DFT results

Within SCAN, the (11-20) surface of Sn2Ge3Se2Te3 (space group R3m) (4.2 Å film) is found to have an ionization potential of 4.97 eV.

the scandium orthotantalate(001) surface (space group #4) (10.3 Å film) was studied in GGA-PBEsol, where its ionization potential equals 4.55 eV.

The (11-20) surface of BaSrCl4 (space group R-3m) (10.0 Å film) was studied in r²SCAN, where its ionization potential equals 6.51 eV.

Within r2SCAN+rVV10, the plumbic oxide(100) surface (space group #12) (7.8 Å film) is found to have an ionization potential of 7.82 eV.

Within r2SCAN+D4, a neutral Te vacancy in a sheet of InGaSTe (36-atom cell) (remark: doubtful) is found to have an ionization potential of 5.94 eV.

the RaPo(001) surface (space group #225) (14.6 Å film) was studied in HSE12, where its ionization potential equals 4.70 eV.

The (11-20) surface of MgAs2O6 (space group P-31m) (4.8 Å film) was studied in r²SCAN, where its ionization potential equals 8.06 eV.

Within PBEsol+U, the CsTlZn2Sb2(11-20) surface (space group #164) (11.3 Å film) is found to have an ionization potential of 3.61 eV.

the ordered PbCdS1.5Te0.5(010) surface (space group #8) (8.2 Å film) was studied in HSEsol+SOC, where its ionization potential equals 5.40 eV.

the ordered Hg0.5Zn0.5S0.5Se0.5(010) surface (space group #6) (6.0 Å film) was studied in vdW-DF2, where its ionization potential equals 6.05 eV.

The (11-20) surface of CsCdBiBr6 (space group P312) (10.9 Å film) was studied in r²SCAN, where its ionization potential equals 6.91 eV.

Within GGA-PBEsol, the (100) surface of Li2SrGeS4 (space group I-42m) (9.8 Å film) is found to have an ionization potential of 6.45 eV.